DFT results

At the r2SCAN+rVV10 shifted to the HSE06 gap level, LiAuI6 in P-1 shows a refractive index in the long-wavelength limit of 2.80, an electronic contribution to the dielectric constant of 7.82, a refractive index at 589 nm of 2.46, a birefringence in the long-wavelength limit of 0.709, a birefringence at 589 nm of 1.072 and an absorption threshold for vertical transitions at α = 1 μm⁻¹ of 1.44 eV.
According to r2SCAN, VPd6Te in P4/mmm has a shear modulus of 45.2 GPa, an E-modulus of 124 GPa, a Poisson's ratio σ of 0.37, a density of 10.8 g/cm^3, a hydrostatic bulk modulus of 158 GPa and an elastic anisotropy index Aᵁ of 0.29.
According to r2SCAN+rVV10 shifted to the HSE06 gap, CsVCl14 in C2 has a refractive index at 589 nm for light polarized almost perpendicular to the bc plane of 0.87, a refractive index along the b axis at 589 nm of 1.83 and a 589 nm refractive index for polarization 10° off the c-axis of 2.29.
According to r2SCAN, CaPdGa11 in C2/m has a formation enthalpy of -0.14 eV per atom.
According to r2SCAN, Hf4PdCuP2 in Pm has a mean interband ε″ (800–2500 nm) of 31.
At the r2SCAN+rVV10 level, cesium nonachlorodibismuthate (Cs3Bi2Cl9) in P-3m1 shows a density of states effective mass for electrons of 0.75 m_e, a conduction-band effective DOS at 300 K of 1.6e+19 per cm³, an energy offset of the second conduction band from the first of 0.09 eV, a mh* of 1.4 m_e, an effective hole mass for density of states calculations of 2.7 m_e and an effective DOS Nv (T = 300 K) of 1.1e+20 per cm³.
At the r2SCAN shifted to the HSE06 gap level, Li4Sr3Ge2N6 in C2/m shows an absorption threshold for vertical transitions at α = 1 μm⁻¹ of 3.63 eV, a theoretical absorption onset relative to the band gap of 0.23 eV, an absorption threshold for vertical transitions at α = 10 μm⁻¹ of 4.23 eV, a direct optical absorption coefficient α at λ = 589 nm of 0.00 per μm and a theoretical maximum power conversion efficiency of a 0.5 μm thick solar cell from direct absorption of 0.7 %.
At the r2SCAN+rVV10 level, C20H22F4O6S2 in C2 shows an average net Bader charge per C atom of 0.12 e, an average net Bader charge per H atom of 0.08 e, an average net Bader charge per O atom of -1.33 e, an average net Bader charge per S atom of 3.27 e and an average net Bader charge per F atom of -0.67 e.